DFT results

Crystal & System & Functional & Remark & Result \\
\hline
amorphous Ga-Zn-O with Ga:Zn = 1:2 & O atom (bonded to 1 Ga and 3 Zn at 1.85 to 2.15 Å), non-defective cell, melt-quench realization 3 & r²SCAN with semicore states & such values missed their lab check; a learned potential made the glass & quadrupole coupling C_Q of ¹⁷O -2.54 MHz \\
amorphous In-Ga-Zn oxide (In:Ga:Zn = 1:1:4) & O atom (bonded to 2 Ga and 1 Zn; 3.97 Å from the defect) at an O vacancy (charge 0; the missing O was bonded to 3 Zn; nearest metals Zn at 1.6 Å, Zn at 1.7 Å, Zn at 2.1 Å, Zn at 3.0 Å and Zn at 3.0 Å) & r²SCAN & such values missed their lab check; a learned potential made the glass & quadrupole coupling C_Q of ¹⁷O 4.32 MHz; field-gradient asymmetry η 0.39 \\
In-Ga-Zn oxide (amorphous, 2:1:2 metal atomic ratio) & O atom (bonded to 2 In and 1 Zn; to 2 In and 2 Zn without the defect; 3.98 Å from the defect) at interstitial H (charge -1; as a hydroxyl; nearest metals Zn at 2.3 Å, Zn at 2.4 Å, In at 2.4 Å, Zn at 2.5 Å and Ga at 3.3 Å) & LAK on r²SCAN geometries & such values missed their lab check; a learned potential made the glass; it may ionize in a larger cell; metals trap two of the electrons, and in HSE06 such forms are almost never as stable as charge +1 & quadrupole coupling C_Q of ¹⁷O 3.73 MHz \\
amorphous In-Zn-O with In:Zn = 1:3 & O atom (bonded to 1 In and 3 Zn; 3.44 Å from the defect) at an O vacancy holding two H (charge +2; as one H on metal and a hydroxyl; the missing O was bonded to 1 In and 3 Zn; nearest metals In at 1.9 Å, Zn at 2.2 Å, Zn at 2.2 Å, Zn at 2.3 Å and In at 3.3 Å) & LAK on r²SCAN geometries & such values missed their lab check; a learned potential made the glass & quadrupole coupling C_Q of ¹⁷O -2.70 MHz \\
amorphous In-Zn-O with In:Zn = 1:5 & O atom (bonded to 4 Zn at 1.93 to 2.49 Å), non-defective cell, melt-quench realization 3 & LAK on r²SCAN geometries & such values missed their lab check; a learned potential made the glass & quadrupole coupling C_Q of ¹⁷O 3.33 MHz \\
In-Ga-Zn oxide (amorphous, 2:1:3 metal atomic ratio) & O atom (neighbours Ga at 1.91 Å (which has 4 O), Zn at 1.96 Å (4 O), Zn at 2.04 Å (4 O), Zn at 2.07 Å (4 O); 2.21 Å from the defect) at an O vacancy (charge +2; the missing O was bonded to 2 Ga and 2 Zn; nearest metals Ga at 2.1 Å, Zn at 2.2 Å, Zn at 2.4 Å, Ga at 2.4 Å and Zn at 3.2 Å) & LAK on r²SCAN geometries & such values missed their lab check; a learned potential made the glass; the sign means little, as η is near 1 & quadrupole coupling C_Q of ¹⁷O 2.38 MHz; field-gradient asymmetry η 0.91 \\
amorphous Ga-Zn-O with Ga:Zn = 2:1 & O atom (bonded to 2 Ga and 1 Zn; 2.65 Å from the defect) at an O vacancy (charge +2; the missing O was bonded to 2 Ga and 2 Zn; nearest metals Ga at 2.2 Å, Zn at 2.4 Å, Ga at 2.4 Å, Zn at 2.7 Å and Zn at 2.8 Å) & LAK on r²SCAN geometries & such values missed their lab check; a learned potential made the glass & quadrupole coupling C_Q of ¹⁷O 5.87 MHz \\
amorphous In-Zn-O with In:Zn = 5:1 & O atom (bonded to 4 In; 3.94 Å from the defect) at an O vacancy with one H 2.3 Å away (charge -1; as H on metal; the missing O was bonded to 1 In and 2 Zn; the metals nearest to the vacant site are Zn at 1.5 Å, Zn at 1.6 Å, In at 1.8 Å, In at 3.0 Å and In at 3.7 Å) & r²SCAN & such values missed their lab check; a learned potential made the glass; it may ionize in a larger cell; metals trap two of the electrons, and in HSE06 such forms are almost never as stable as charge +1 & quadrupole coupling C_Q of ¹⁷O 1.98 MHz; field-gradient asymmetry η 0.71 \\
amorphous In-Ga-O with In:Ga = 1:2 & O atom (bonded to 1 In and 2 Ga; 3.14 Å from the defect) at an O vacancy holding two H (charge 0; as two H on metals; the missing O was bonded to 2 In and 1 Ga; nearest metals Ga at 1.9 Å, Ga at 2.7 Å, In at 2.9 Å, Ga at 3.2 Å and In at 3.3 Å) & HSE06 on r²SCAN geometries & such values missed their lab check; a learned potential made the glass; the sign means little, as η is near 1 & quadrupole coupling C_Q of ¹⁷O 3.94 MHz \\
amorphous In-Zn-O with In:Zn = 1:1 & O atom (bonded to 2 In and 1 Zn; to 2 In and 2 Zn without the defect; 2.97 Å from the defect) at an O vacancy holding two H (charge 0; as two H on metals; the missing O was bonded to 2 In and 2 Zn; nearest metals Zn at 2.0 Å, In at 2.1 Å, Zn at 2.5 Å, In at 2.7 Å and In at 3.4 Å) & HSE06 on r²SCAN geometries & such values missed their lab check; a learned potential made the glass; the structure isn't a minimum in HSE06 & quadrupole coupling C_Q of ¹⁷O -4.26 MHz \\
amorphous In-Ga-O with In:Ga = 2:1 & O atom (bonded to 4 In at 2.16 to 2.30 Å), non-defective cell, melt-quench realization 6 & r²SCAN with semicore states & such values missed their lab check; a learned potential made the glass & quadrupole coupling C_Q of ¹⁷O 4.33 MHz \\
In-Ga-Zn oxide (amorphous, 1:4:1 metal atomic ratio) & O atom (bonded to 2 Ga and 1 Zn; 3.56 Å from the defect) at interstitial H (charge +1; as a hydroxyl; nearest metals Zn at 2.5 Å, Ga at 2.5 Å, Ga at 2.6 Å, Zn at 2.6 Å and Ga at 2.7 Å) & LAK on r²SCAN geometries & such values missed their lab check; a learned potential made the glass & quadrupole coupling C_Q of ¹⁷O 6.07 MHz \\
amorphous Ga-Zn-O with Ga:Zn = 1:1 & O atom (bonded to 1 Ga and 2 Zn; 3.13 Å from the defect) at interstitial H (charge -1; as H on metal; nearest metals Zn at 1.7 Å, Zn at 1.7 Å, Ga at 2.6 Å, Ga at 3.0 Å and Zn at 3.4 Å) & HSE06 on r²SCAN geometries & such values missed their lab check; a learned potential made the glass; the structure isn't a minimum in HSE06; usually not the lowest form at this charge & quadrupole coupling C_Q of ¹⁷O 4.53 MHz \\
In-Ga-Zn oxide (amorphous, 3:2:1 metal atomic ratio) & O atom (bonded to 2 In and 1 Ga; 3.15 Å from the defect) at interstitial H (charge -1; as a hydroxyl; nearest metals Ga at 2.5 Å, Ga at 2.6 Å, Ga at 2.6 Å, In at 2.8 Å and In at 2.8 Å) & LAK on r²SCAN geometries & such values missed their lab check; a learned potential made the glass; it may ionize in a larger cell; metals trap two of the electrons, and in HSE06 such forms are almost never as stable as charge +1; includes a lasting rearrangement of the glass & quadrupole coupling C_Q of ¹⁷O 4.60 MHz \\
amorphous In-Ga-O with In:Ga = 1:5 & O atom (bonded to 1 In and 2 Ga at 1.83 to 2.21 Å), non-defective cell, melt-quench realization 4 & LAK on r²SCAN geometries & such values missed their lab check; a learned potential made the glass & quadrupole coupling C_Q of ¹⁷O -4.04 MHz \\
amorphous In-Zn-O with In:Zn = 1:2 & O atom (bonded to 2 In and 2 Zn; 3.03 Å from the defect) at an O vacancy (charge +2; the missing O was bonded to 2 In and 2 Zn; nearest metals In at 2.4 Å, Zn at 2.5 Å, Zn at 2.7 Å, In at 2.8 Å and Zn at 2.9 Å) & LAK on r²SCAN geometries & such values missed their lab check; a learned potential made the glass; includes a lasting rearrangement of the glass & quadrupole coupling C_Q of ¹⁷O -2.50 MHz \\
amorphous In-Ga oxide (In:Ga = 1:1) & O atom (bonded to 3 Ga; 2.71 Å from the defect) at an O vacancy with one H 3.2 Å away (charge -1; as H on metal; the missing O was bonded to 1 In and 2 Ga; the metals nearest to the vacant site are In at 1.7 Å, Ga at 1.7 Å, Ga at 2.2 Å, Ga at 2.6 Å and Ga at 3.5 Å) & HSE06 on r²SCAN geometries & such values missed their lab check; a learned potential made the glass; metals trap two of the electrons, and in HSE06 such forms are almost never as stable as charge +1; includes a lasting rearrangement of the glass & quadrupole coupling C_Q of ¹⁷O 5.80 MHz \\
amorphous In-Zn-O with In:Zn = 2:1 & O atom (bonded to 3 In; 2.93 Å from the defect) at an O vacancy (charge 0; the missing O was bonded to 3 In and 1 Zn; nearest metals In at 1.2 Å, In at 2.2 Å, In at 2.4 Å, Zn at 2.6 Å and In at 3.6 Å) & LAK on r²SCAN geometries & such values missed their lab check; a learned potential made the glass; it may ionize in a larger cell; the sign means little, as η is near 1 & quadrupole coupling C_Q of ¹⁷O 4.77 MHz \\
amorphous In-Ga-Zn oxide (In:Ga:Zn = 4:1:1) & O atom (bonded to 3 In and 1 Ga; 2.27 Å from the defect) at an O vacancy (charge +2; the missing O was bonded to 2 In and 1 Ga; nearest metals In at 2.0 Å, Ga at 2.1 Å, In at 2.7 Å, Zn at 3.1 Å and Ga at 3.1 Å) & LAK on r²SCAN geometries & such values missed their lab check; a learned potential made the glass & quadrupole coupling C_Q of ¹⁷O 2.74 MHz \\
amorphous Ga-Zn oxide (Ga:Zn = 1:5) & O atom (bonded to 1 Ga and 3 Zn at 1.87 to 2.15 Å), defect-free, quenched sample 5 & r²SCAN with semicore states & such values missed their lab check; a learned potential made the glass & quadrupole coupling C_Q of ¹⁷O 3.03 MHz \\
In-Ga-Zn oxide (amorphous, 1:1:2 metal atomic ratio) & O atom (bonded to 1 Ga and 3 Zn; 2.50 Å from the defect) at an O vacancy with one H 2.2 Å away (charge -1; as H on metal; the missing O was bonded to 2 Ga and 1 Zn; the metals nearest to the vacant site are Ga at 1.6 Å, Zn at 1.7 Å, Ga at 2.7 Å, Zn at 3.1 Å and Zn at 3.2 Å) & HSE06 on r²SCAN geometries & such values missed their lab check; a learned potential made the glass; metals trap two of the electrons, and in HSE06 such forms are almost never as stable as charge +1; includes a lasting rearrangement of the glass & quadrupole coupling C_Q of ¹⁷O -2.07 MHz \\
amorphous Ga-Zn-O with Ga:Zn = 5:1 & O atom (bonded to 3 Ga; to 2 Ga without the defect; 2.58 Å from the defect) at an O vacancy holding two H (charge 0; as two H on metals; the missing O was bonded to 3 Ga; nearest metals Ga at 1.7 Å, Ga at 1.9 Å, Ga at 2.0 Å, Ga at 3.2 Å and Zn at 3.2 Å) & LAK on r²SCAN geometries & such values missed their lab check; a learned potential made the glass; includes a lasting rearrangement of the glass & quadrupole coupling C_Q of ¹⁷O 4.59 MHz \\
In-Ga-Zn oxide (amorphous, 3:1:2 metal atomic ratio) & O atom (bonded to 3 In and 1 Zn; 3.87 Å from the defect) at interstitial H (charge -1; as a hydroxyl; nearest metals Ga at 2.4 Å, Ga at 2.5 Å, In at 2.6 Å, In at 2.7 Å and Zn at 3.2 Å) & LAK on r²SCAN geometries & such values missed their lab check; a learned potential made the glass; it may ionize in a larger cell; metals trap two of the electrons, and in HSE06 such forms are almost never as stable as charge +1 & quadrupole coupling C_Q of ¹⁷O 1.63 MHz \\
In-Ga-Zn oxide (amorphous, 1:2:1 metal atomic ratio) & O atom (bonded to 1 In, 2 Ga and 1 Zn at 1.90 to 2.23 Å), non-defective cell, melt-quench realization 5 & LAK on r²SCAN geometries & such values missed their lab check; a learned potential made the glass & quadrupole coupling C_Q of ¹⁷O 2.37 MHz \\